| Compound | Case | Method | Remark | XPS chemical shift ΔEb of the In 3d level relative to its mean in the defect-free film [eV] |
|---|---|---|---|---|
| low-density amorphous InGaZnO4 (5.24 g/cm³) | In atom (with a share of the trapped electrons; neighbours O at 2.11, 2.15 and 2.17 Å; nearest metal Ga at 2.61 Å; 3.44 Å from the defect) at an O vacancy holding one H (charge -1; as H on metal; the missing O was bonded to 2 Ga and 1 Zn; nearest metals Ga at 1.7 Å, Ga at 1.8 Å, Zn at 3.1 Å, Zn at 3.3 Å and In at 3.4 Å) | HSE06 ΔSCF on r2SCAN geometries | not checked against measurements; a learned potential made the glass; metals trap two of the electrons, and in HSE06 such forms are almost never as stable as charge +1; without the cell's charged background, about 0.2 eV higher per unit of positive charge | -0.07 |